Calculated properties

Crystal & Space group & Theory & Result \\
\hline
Cs2RbKCl2F2 & P2/m & r2SCAN+D3(BJ) & highest Γ-point phonon frequency of the simulation cell 214.0 1/cm \\
HfNiAl5 & P4/mmm & PET-OMat-S (machine-learned potential) & E_f -0.4 eV atom⁻¹ \\